## ilmenite-type NaNbO3 (R-3), -2% uniaxial strain along [11-20]
HSE06@PBE results
calculated E$_{g}$: 6.0 eV
expt.: unstrained NaNbO3 (Pbcm): band gap 3.4 eV (approximate typical value)

## Hf$_{3}$Ta$_{2}$Se$_{8}$Te$_{2}$ (P3m1, trigonal)
LDA results
calculated E$_{g}$: 0.0 eV

## HgZn$_{5}$S$_{6}$ (P3m1, trigonal)
vdW-DF-cx results
calculated E$_{g}$: 1.0 eV

## TaS$_{2}$, two-dimensional (2D) nanosheet, +1.6% in-plane biaxial strain
LDA results
calculated E$_{g}$: 0.0 eV

## Mg$_{2}$HgSeTe$_{2}$ (P3m1, trigonal)
HSEsol results
calculated E$_{g}$: 1.3 eV

## TaGe (P6$_{3}$/mmc, hexagonal), pressure 4 GPa, wurtzite (B4) input structure
vdW-DF-cx results
calculated E$_{g}$: 0.0 eV

## Sb$_{2}$Te$_{3}$ (Pnma, orthorhombic)
HSE06@PBE results
remark: doubtful
calculated E$_{g}$: 0.7 eV
expt.: Sb2Te3 (R-3m): band gap 0.3 eV (300 K)

## CoCO3 (R-3c), +1.5% uniaxial strain along [0001]
PBEsol results
calculated E$_{g}$: 0.2 eV